First-principles data

At the r²SCAN level, interstitial H in rhombohedral MoB2 shows a binding energy for single-H insertion of -1.07 eV, a relaxation volume of one H interstitial of 1.8 Å^3 and a change in total magnetic moment of the cell on adding one H atom of 0.00 Bohr magnetons.
According to r²SCAN, interstitial H in YNiB4 (No. 65) has a binding energy for single-H insertion of -0.98 eV, a relaxation volume of one H interstitial of 2.6 Å^3 and a change in total magnetic moment of the cell on adding one H atom of 0.00 Bohr magnetons.
At the r²SCAN level, interstitial H in Y2Pd2Cd (No. 127) shows a binding energy for single-H insertion of 0.18 eV, a relaxation volume of one H interstitial of 3.2 Å^3 and a change in total magnetic moment of the cell on adding one H atom of 0.00 Bohr magnetons.
At the r²SCAN level, interstitial H in Nd3CuAl5 (No. 189) (remark: 4f moments left out) shows a binding energy for single-H insertion of 0.72 eV, a relaxation volume of one H interstitial of 0.6 Å^3 and a change in total magnetic moment of the cell on adding one H atom of 0.00 Bohr magnetons.
At the r²SCAN level, interstitial H in Ho2LuNi2 (No. 12) (remark: 4f moments left out) shows a binding energy for single-H insertion of 0.95 eV, a relaxation volume of one H interstitial of 4.1 Å^3 and a change in total magnetic moment of the cell on adding one H atom of -1.1 Bohr magnetons.
At the r²SCAN level, interstitial H in ZrIr2Si2 (P4/nmm) shows a binding energy for single-H insertion of -0.38 eV, a relaxation volume of one H interstitial of 1.7 Å^3 and a change in total magnetic moment of the cell on adding one H atom of 0.00 Bohr magnetons.
At the r²SCAN level, interstitial H in ErNi2As2 (No. 139) (remark: 4f moments left out) shows a binding energy for single-H insertion of -0.67 eV, a relaxation volume of one H interstitial of 6.3 Å^3 and a change in total magnetic moment of the cell on adding one H atom of 0.00 Bohr magnetons.
According to r²SCAN, interstitial H in Sm6Cu16Al7 (No. 225) (remark: 4f moments left out) has a binding energy for single-H insertion of 1.27 eV, a relaxation volume of one H interstitial of -2.2 Å^3 and a change in total magnetic moment of the cell on adding one H atom of 0.00 Bohr magnetons.
At the BEEF-vdW level, interstitial H in PaAl4 (No. 74) shows a binding energy for single-H insertion of -0.07 eV, a relaxation volume of one H interstitial of 1.7 Å^3 and a change in total magnetic moment of the cell on adding one H atom of 0.00 Bohr magnetons.
According to r²SCAN, interstitial H in SmY2Pd2 (No. 148) (remark: 4f moments left out) has a binding energy for single-H insertion of 1.09 eV, a relaxation volume of one H interstitial of -0.2 Å^3 and a change in total magnetic moment of the cell on adding one H atom of 0.00 Bohr magnetons.
According to r²SCAN, interstitial H in NbMoSi4 (No. 181) has a binding energy for single-H insertion of -1.05 eV, a relaxation volume of one H interstitial of 2.5 Å^3 and a change in total magnetic moment of the cell on adding one H atom of 0.00 Bohr magnetons.
According to BEEF-vdW, interstitial H in PrPdCu4 (No. 216) (remark: 4f moments left out) has a binding energy for single-H insertion of -0.10 eV, a relaxation volume of one H interstitial of 3.6 Å^3 and a change in total magnetic moment of the cell on adding one H atom of 0.00 Bohr magnetons.
According to r²SCAN, interstitial H in ScCu2GeSi (No. 123) has a binding energy for single-H insertion of -0.96 eV, a relaxation volume of one H interstitial of 2.5 Å^3 and a change in total magnetic moment of the cell on adding one H atom of 0.00 Bohr magnetons.
According to r²SCAN, interstitial H in Ti3CuAl8 (No. 123) has a binding energy for single-H insertion of -0.56 eV, a relaxation volume of one H interstitial of 2.3 Å^3 and a change in total magnetic moment of the cell on adding one H atom of 0.00 Bohr magnetons.
According to r²SCAN, interstitial H in Er2MgNi2 (No. 127) (remark: 4f moments left out) has a binding energy for single-H insertion of 0.54 eV, a relaxation volume of one H interstitial of -1.5 Å^3 and a change in total magnetic moment of the cell on adding one H atom of 0.00 Bohr magnetons.
At the r²SCAN level, interstitial H in Ru3Ge5As2 (No. 217) shows a binding energy for single-H insertion of -0.66 eV, a relaxation volume of one H interstitial of 3.3 Å^3 and a change in total magnetic moment of the cell on adding one H atom of 0.00 Bohr magnetons.